Task: estimate the PBE0-D3(BJ)/SMD//B3LYP-D4 result for the aqueous etch step in which HF2⁻ breaks the Si-N bond of SiF2-NH in silicon nitride modeled as the ring cluster SiF2NH(SiH2NH)2 (microsolvated by 3 extra waters, 1 mol/L etchant, associative route) (remark: this method missed its lab check; ωB97M-V's Si-N barriers are far below those from measured etch rates).
Answer: Gibbs energy barrier at 25 °C (largest rise from the reactants or any minimum reached first) 69.2 kJ/mol and log10 of the Eyring rate per bond in s⁻¹ (25 °C, 1 mol/L of etchant) 0.7

Task: estimate the r²SCAN-D4/SMD//B3LYP-D4 result for the aqueous cleavage of the Si-Sn bond of SiF3-SnH3 (a cluster model of SiGeSn) by OH⁻ (3 further explicit waters, etchant at 1 mol/L, associative path) (remark: this method missed its lab check; rough, as its top isn't a saddle).
Answer: Gibbs energy barrier at 25 °C (largest rise from the reactants or any minimum reached first) 33.3 kJ/mol and log10 of the Eyring rate per bond in s⁻¹ (25 °C, 1 mol/L of etchant) 7.0

Task: estimate the r²SCAN-D4/SMD//B3LYP-D4 result for the aqueous cleavage of the Si-Si bond of SiHF-Si on an edge of a ten-atom cage cut from silicon and capped with H, as on a (100) face (a cluster model of silicon) by HF (3 further explicit waters, etchant at 1 mol/L, associative path) (remark: this method missed its lab check; B3LYP-D4 and ωB97M-V disagree, so the saddle may be misplaced).
Answer: Gibbs energy barrier at 25 °C (largest rise from the reactants or any minimum reached first) 72.7 kJ/mol and log10 of the Eyring rate per bond in s⁻¹ (25 °C, 1 mol/L of etchant) 0.0

Q: What does PBE0-D3(BJ)/SMD//B3LYP-D4 give for the aqueous cleavage of the Si-O bond of SiF3-OSi(OH)2F (a cluster model of SiO2) by water (3 further explicit waters, in pure water, an alternative to the lowest path found, associative path) (remark: this method missed its lab check)?
A: The Gibbs energy barrier at 25 °C (largest rise from the reactants or any minimum reached first) is 28.5 kJ/mol.

Q: What does LC-ωPBE-D3(BJ)/SMD//B3LYP-D4 give for the aqueous cleavage of the Si-N bond of SiF3-NHSiH3 (a cluster model of silicon nitride) by H3PO4 with H3O⁺ (3 further explicit waters, etchant at 1 mol/L, its parts already together, associative path) (remark: this method missed its lab check; ωB97M-V's Si-N barriers are far below those from measured etch rates)?
A: The Gibbs energy barrier at 25 °C (largest rise from the reactants or any minimum reached first) is 59.1 kJ/mol and the log10 of the Eyring rate per bond in s⁻¹ (25 °C, 1 mol/L of preassociated etchant) is 2.4.

Task: estimate the ωB97M-V/SMD//B3LYP-D4 result for Si-O bond breaking by H2F3⁻(aq) in SiO2 modeled as a SiF3-OSiH3 cluster (plus 3 explicit H2O, etchant conc. 1 M, proceeding associatively on a path other than the lowest found) (remark: this method missed its lab check).
Answer: Gibbs energy barrier at 25 °C (largest rise from the reactants or any minimum reached first) 25.0 kJ/mol

Q: What does PBE0-D3(BJ)/SMD//B3LYP-D4 give for the aqueous cleavage of the Ge-Ge bond of GeHF2-GeH3 (a cluster model of germanium) by HF2⁻ (3 further explicit waters, etchant at 1 mol/L, an alternative to the lowest path found, associative path) (remark: this method missed its lab check; rough, as a constrained structure stands in for a saddle; ωB97M-V's barriers for Ge and SiGe are far above those from measured etch rates)?
A: The Gibbs energy barrier at 25 °C (largest rise from the reactants or any minimum reached first) is 143.0 kJ/mol.

Task: estimate the LC-ωPBE-D3(BJ)/SMD//B3LYP-D4 result for hydrolysis of the Si–N bond in the silicon nitride cluster model Si(OH)2F-NHSiH3 by water in aqueous solution (associative mechanism, in pure water, 3 extra water molecules treated explicitly) (remark: this method missed its lab check; ωB97M-V's Si-N barriers are far below those from measured etch rates).
Answer: Gibbs energy barrier at 25 °C (largest rise from the reactants or any minimum reached first) 54.5 kJ/mol and log10 of the Eyring rate per bond in s⁻¹ (25 °C, in pure water) 3.2

Task: estimate the r²SCAN-D4/SMD//B3LYP-D4 result for aqueous Si-Br bond hydrolysis in the halogen-etched Si model cluster SiH2(SiH3)-Br (associative mechanism, in pure water, 3 extra water molecules treated explicitly) (remark: this method missed its lab check; rough, as its top isn't a saddle).
Answer: Gibbs energy barrier at 25 °C (largest rise from the reactants or any minimum reached first) 24.1 kJ/mol and log10 of the Eyring rate per bond in s⁻¹ (25 °C, in pure water) 8.6

Task: estimate the DLPNO-CCSD(T)/CBS//B3LYP-D4 plus ωB97M-V/SMD solvation result for Si–Cl bond cleavage in SiH3-Cl by HF in aqueous solution (microsolvated by 3 extra waters, 1 mol/L etchant, associative route) (remark: this method missed its lab check; rough, as its top isn't a saddle).
Answer: Gibbs energy barrier at 25 °C (largest rise from the reactants or any minimum reached first) 42.7 kJ/mol and log10 of the Eyring rate per bond in s⁻¹ (25 °C, 1 mol/L of etchant) 5.3

Q: What does r²SCAN-D4/SMD//B3LYP-D4 give for Si–O bond cleavage in Si(OSiH3)(OH)2-OSiH3 (SiO2 cluster model) by two HF molecules in aqueous solution (associative route in 1 M pre-associated etchant with 3 extra explicit solvent waters) (remark: this method missed its lab check)?
A: The Gibbs energy barrier at 25 °C (largest rise from the reactants or any minimum reached first) is 55.5 kJ/mol and the log10 of the Eyring rate per bond in s⁻¹ (25 °C, 1 mol/L of preassociated etchant) is 3.1.

Task: estimate the ωB97M-V/SMD//B3LYP-D4 result for the aqueous cleavage of the Si-N bond of Si(OH)3-NH2 (a cluster model of silicon nitride) by water (4 further explicit waters, in pure water, associative path) (remark: this method missed its lab check; ωB97M-V's Si-N barriers are far below those from measured etch rates).
Answer: Gibbs energy barrier at 25 °C (largest rise from the reactants or any minimum reached first) 55.7 kJ/mol and log10 of the Eyring rate per bond in s⁻¹ (25 °C, in pure water) 3.0

Q: What does ωB97M-V/C-PCM//B3LYP-D4 give for Si-O bond breaking by H3PO4(aq) in SiO2 modeled as a SiF3-OSi(OSiH3)3 cluster (microsolvated by 3 extra waters, 1 mol/L etchant, associative route) (remark: this method missed its lab check)?
A: The Gibbs energy barrier at 25 °C (largest rise from the reactants or any minimum reached first) is 52.0 kJ/mol and the log10 of the Eyring rate per bond in s⁻¹ (25 °C, 1 mol/L of etchant) is 3.7.

Task: estimate the ωB97M-V/C-PCM//B3LYP-D4 result for Si–O bond cleavage in Si(OH)2F-OSiH3 (SiO2 cluster model) by acetic acid in aqueous solution (microsolvated by 3 extra waters, 1 mol/L etchant, associative route) (remark: this method missed its lab check).
Answer: Gibbs energy barrier at 25 °C (largest rise from the reactants or any minimum reached first) 78.3 kJ/mol and log10 of the Eyring rate per bond in s⁻¹ (25 °C, 1 mol/L of etchant) -0.9

Task: estimate the LC-ωPBE-D3(BJ)/SMD//B3LYP-D4 result for the cleavage of the Si–Si bond in the Si cluster model SiH2(OH)-SiH3 by aqueous F⁻ (microsolvated by 3 extra waters, 1 mol/L etchant, associative route) (remark: this method missed its lab check).
Answer: Gibbs energy barrier at 25 °C (largest rise from the reactants or any minimum reached first) 70.6 kJ/mol and log10 of the Eyring rate per bond in s⁻¹ (25 °C, 1 mol/L of etchant) 0.4

Q: What does PBE0-D3(BJ)/SMD//B3LYP-D4 give for Ge-Si bond breaking by OH⁻(aq) in SiGe modeled as a Ge(SiH3)3-SiH3 cluster (direct reaction in 1 M etchant without forming an adduct, 3 extra explicit solvent waters) (remark: this method missed its lab check; ωB97M-V's barriers for Ge and SiGe are far above those from measured etch rates)?
A: The Gibbs energy barrier at 25 °C (largest rise from the reactants or any minimum reached first) is 130.7 kJ/mol and the log10 of the Eyring rate per bond in s⁻¹ (25 °C, 1 mol/L of etchant) is -10.1.

Task: estimate the ωB97M-V/C-PCM//B3LYP-D4 result for the aqueous oxidation of the Si-Si bond of SiH(SiH3)2-SiH3 (a cluster model of silicon) by ClO⁻ (3 further explicit waters, etchant at 1 mol/L, one-step oxidation) (remark: this method missed its lab check).
Answer: Gibbs energy barrier at 25 °C (largest rise from the reactants or any minimum reached first) 57.0 kJ/mol and log10 of the Eyring rate per bond in s⁻¹ (25 °C, 1 mol/L of etchant) 2.8

Task: estimate the LC-ωPBE-D3(BJ)/SMD//B3LYP-D4 result for the aqueous oxidation of the Si-Si bond of SiH(OH)-SiH2 in the ring SiH(OH)(SiH2)4 (a cluster model of amorphous silicon) by H2O2 (microsolvated by 3 additional H2O, c(etchant) = 1 mol/L, oxidation in multiple steps) (remark: this method missed its lab check).
Answer: Gibbs energy barrier at 25 °C (largest rise from the reactants or any minimum reached first) 107.1 kJ/mol and log10 of the Eyring rate per bond in s⁻¹ (25 °C, 1 mol/L of etchant) -6.0

Task: estimate the PBE0-D3(BJ)/SMD//B3LYP-D4 result for the aqueous cleavage of the B-O bond of B(OH)2-OPO(OH)2 (a cluster model of borophosphosilicate glass) by HF with H3O⁺ (reactants plus 3 explicit H2O, preformed etchant complex conc. 1 M, associative mechanism, alt. to lowest path found) (remark: this method missed its lab check).
Answer: Gibbs energy barrier at 25 °C (largest rise from the reactants or any minimum reached first) 37.7 kJ/mol

Q: What does LC-ωPBE-D3(BJ)/SMD//B3LYP-D4 give for the aqueous cleavage of the Si-Cl bond of Si(OSiH3)3-Cl (a cluster model of SiO2 with leftover Cl) by HF (plus 3 explicit H2O, etchant conc. 1 M, proceeding associatively on a path other than the lowest found) (remark: this method missed its lab check)?
A: The Gibbs energy barrier at 25 °C (largest rise from the reactants or any minimum reached first) is 56.1 kJ/mol.

Q: What does ωB97M-V/SMD//B3LYP-D4 give for the aqueous oxidation of the Si-H bond of Si(GeH3)(SiH3)2-H (a cluster model of SiGe) by HO2⁻ (3 further explicit waters, etchant at 1 mol/L, multistep oxidation) (remark: this method missed its lab check; probably too high, as this functional overestimates saddles with a long O-O bond)?
A: The Gibbs energy barrier at 25 °C (largest rise from the reactants or any minimum reached first) is 94.2 kJ/mol, the log10 of the Eyring rate per bond in s⁻¹ (25 °C, 1 mol/L of etchant) is -3.7 and the log10 of the second-order Eyring rate constant per bond in L mol⁻¹ s⁻¹ (25 °C, dilute limit) is -3.7.

Task: estimate the ωB97M-V/SMD//B3LYP-D4 result for aqueous Ge–N bond cleavage by H2O2 (O–O bond intact) in the Ge(OH)3-NHGe(OH)3 cluster model of an oxidized germanium nitride surface (microsolvated by 3 extra waters, 1 mol/L etchant, associative route) (remark: this method missed its lab check).
Answer: Gibbs energy barrier at 25 °C (largest rise from the reactants or any minimum reached first) 57.7 kJ/mol, log10 of the Eyring rate per bond in s⁻¹ (25 °C, 1 mol/L of etchant) 2.7 and log10 of the second-order Eyring rate constant per bond in L mol⁻¹ s⁻¹ (25 °C, dilute limit) 2.7

Task: estimate the ωB97M-V/SMD//B3LYP-D4 result for the oxidation of the Ge–H bond in Ge(OH)3-H by peracetic acid in aqueous solution (microsolvated by 3 additional H2O, c(etchant) = 1 mol/L, oxidation in multiple steps) (remark: this method missed its lab check; B3LYP-D4 and ωB97M-V disagree, so the saddle may be misplaced; probably too high, as this functional overestimates saddles with a long O-O bond; ωB97M-V's barriers for Ge and SiGe are far above those from measured etch rates).
Answer: Gibbs energy barrier at 25 °C (largest rise from the reactants or any minimum reached first) 135.3 kJ/mol, log10 of the Eyring rate per bond in s⁻¹ (25 °C, 1 mol/L of etchant) -10.9 and log10 of the second-order Eyring rate constant per bond in L mol⁻¹ s⁻¹ (25 °C, dilute limit) -10.9

Task: estimate the DLPNO-CCSD(T)/CBS//B3LYP-D4 plus ωB97M-V/SMD solvation result for Si–Sn bond cleavage in SiH2(OH)-SnH3 (a cluster model of SiGeSn) by F⁻ in aqueous solution (direct reaction in 1 M etchant without forming an adduct, 3 extra explicit solvent waters) (remark: this method missed its lab check; a lower path may exist).
Answer: Gibbs energy barrier at 25 °C (largest rise from the reactants or any minimum reached first) 55.1 kJ/mol and log10 of the Eyring rate per bond in s⁻¹ (25 °C, 1 mol/L of etchant) 3.1